Simulation summary

r2SCAN meta-GGA run on Cu4 Sn4 Ti3 (space group P-42m) finished: calculated density = 6.80 g/cm^3, decomposition energy (negative if stable) = 37 meV/atom, crystal binding energy relative to isolated atoms = 4.02 eV/atom
r2SCAN meta-GGA run on B1 C2 Cr1 Nb2 (space group Cmcm) finished: calculated density = 7.27 g/cm^3, decomposition energy (negative if stable) = -5 meV/atom, crystal binding energy relative to isolated atoms = 6.87 eV/atom, density of states at the Fermi energy = 0.33 per eV per atom
r2SCAN meta-GGA run on Fe2CoB3 (space group P-1) finished: calculated density = 7.07 g/cm^3, decomposition energy (negative if stable) = 32 meV/atom, crystal binding energy relative to isolated atoms = 5.66 eV/atom, density of states at the Fermi energy = 0.50 per eV per atom
r2SCAN meta-GGA run on Mg3Sc4O6N2 (space group I4/mmm) finished: calculated density = 3.81 g/cm^3, decomposition energy (negative if stable) = 107 meV/atom, crystal binding energy relative to isolated atoms = 6.14 eV/atom
r²SCAN+rVV10 run on Co1 Cr1 Nb1 Ni1 O6 (space group R3) finished: calculated density = 5.83 g/cm^3, decomposition energy (negative if stable) = 67 meV/atom, crystal binding energy relative to isolated atoms = 5.86 eV/atom
r²SCAN+rVV10 run on TlBi6FeGe4Te18 (space group P-3m1) finished: calculated density = 6.41 g/cm^3, decomposition energy (negative if stable) = 67 meV/atom, crystal binding energy relative to isolated atoms = 2.93 eV/atom, density of states at the Fermi energy = 0.22 per eV per atom
r2SCAN meta-GGA run on Li2 O9 Si4 (space group Ccc2) finished: calculated density = 2.44 g/cm^3, decomposition energy (negative if stable) = 6 meV/atom, crystal binding energy relative to isolated atoms = 6.06 eV/atom
rev-vdW-DF2 run on epsilon-InSe (space group P-6m2) finished: calculated density = 5.39 g/cm^3, decomposition energy (negative if stable) = -19 meV/atom; vs experimental value: InSe (phase not stated): density 5.55 g/cm³
r²SCAN+rVV10 run on Ba2 Bi1 Ga1 O6 (space group Fm-3m) finished: calculated density = 7.84 g/cm^3, decomposition energy (negative if stable) = -19 meV/atom, crystal binding energy relative to isolated atoms = 4.97 eV/atom, density of states at the Fermi energy = 0.03 per eV per atom
r2SCAN meta-GGA run on MgWO4·H2O (space group P21/c) finished: calculated density = 4.63 g/cm^3, decomposition energy (negative if stable) = 25 meV/atom, crystal binding energy relative to isolated atoms = 5.27 eV/atom
r²SCAN+rVV10 run on HfGeTe (space group P4/nmm) finished: calculated density = 9.91 g/cm^3, decomposition energy (negative if stable) = 16 meV/atom, crystal binding energy relative to isolated atoms = 5.19 eV/atom, density of states at the Fermi energy = 0.12 per eV per atom; vs experimental value: density 9.88 g/cm³ (tetragonal, X-ray density)
r²SCAN+D4 run on Bi2 O2 Te1 (space group I4/mmm) finished: calculated density = 9.54 g/cm^3, decomposition energy (negative if stable) = -20 meV/atom
r²SCAN+U run on Y2Cu2O5 (space group Pnma) finished: calculated density = 5.16 g/cm^3, decomposition energy (negative if stable) = 49 meV/atom
B3LYP run on Cl1 O15 Pt7 Rh1 (space group R3) finished: calculated density = 11.45 g/cm^3, decomposition energy (negative if stable) = 203 meV/atom
r2SCAN meta-GGA run on Bi1 O64 Zr31 (space group I-4m2) finished: calculated density = 6.17 g/cm^3, decomposition energy (negative if stable) = 34 meV/atom, crystal binding energy relative to isolated atoms = 7.38 eV/atom
r²SCAN+rVV10 run on beta-SrCN2 (space group R-3m) finished: calculated density = 3.12 g/cm^3, decomposition energy (negative if stable) = -391 meV/atom, crystal binding energy relative to isolated atoms = 5.82 eV/atom